Calculated properties

At the HISS level, O vacancy with added N near the amorphous Al2O3/amorphous InGaZnO4 interface (d_int = 2.5 Å (in a-InGaZnO4, from interface #2)) (remark: one site in one model; shallow levels aren't counted; the defect moves or rebonds away from this site; includes a wider rearrangement of the stack; a more oxidized form may be more stable) shows a lowest-formation-energy charge state with the Fermi level at the valence band edge of amorphous InGaZnO4 of 5 e.
At the r2SCAN level, interstitial O near the a-HfO2/a-InGaZnO4 interface (site in a-InGaZnO4 at 4.5 Å from interface no. 2, bound to 2 O in the +2 state and to 1 In plus 2 Zn in the -2 state) (remark: one site in one model; shallow levels aren't counted; the defect moves or rebonds away from this site; its depth differs with its charge) shows a lowest-formation-energy charge state with the Fermi level at the valence band edge of amorphous InGaZnO4 of 1 e and an equilibrium charge state at EF = EC in a-InGaZnO4 of -2 e.
According to TASK, a V_O + SH complex near the a-SiO2/a-InGaZnO4 interface (d_int = 0.8 Å (in a-InGaZnO4, from interface #1)) (remark: one site in one model; shallow levels aren't counted; the passivant doesn't stay bonded at the defect; includes a wider rearrangement of the stack; a more oxidized form may be more stable) has a lowest-formation-energy charge state with the Fermi level at the valence band edge of amorphous InGaZnO4 of 6 e and an equilibrium charge state at EF = EC in a-InGaZnO4 of 1 e.